Calculated properties

Calculations on xenotime-type gadolinium(III) arsenate with r2SCAN meta-GGA yield a volume of 13.6 Å³/atom. With AM05, we obtain for InMg2OSr (P4/mmm, no. 123) (remark: doubtful: it includes the strain energy of another functional's geometry) a formation energy of -1.04 eV/atom. With SevenNet-l3i5 (machine-learned potential), we obtain for AlCoNiSi2 (P2/c, no. 13) (2/2 superlattice) a bulk modulus of 136 GPa. With r2SCAN meta-GGA, we obtain for AgCO3 (R-3c, no. 167) a lattice constant a of 4.964 Å, a lattice constant c of 16.03 Å, a density of 4.891 g/cm³, a mean distance to the nearest neighbour of 1.489 Å and a mean distance from Ag to its 6 nearest neighbours of 2.294 Å. With r2SCAN meta-GGA, we obtain for CrLiNaSe4Ti (P2, no. 3) (2/2 superlattice) a formation energy of -1.24 eV/atom. Calculations on Pt2Cu3Au3 (P2/m) (1 + 1 superlattice) with r2SCAN meta-GGA yield a density of states within about 0.4 eV of the Fermi level of 0.346 states/eV per atom. Calculations on Ta5VPdAu (Pmm2) (3 + 3 superlattice) with DFT (PBEsol) yield a density of states within about 0.4 eV of the Fermi level of 1.053 states/eV per atom, a spin polarisation near the Fermi level of 7.34 % and a largest spin moment on one atom of 0.814 μB. With HSE06 hybrid DFT, we obtain for Ag4SiGeS2Te4 (Cm) (1 + 1 superlattice) a theoretical band gap of 0.89 eV.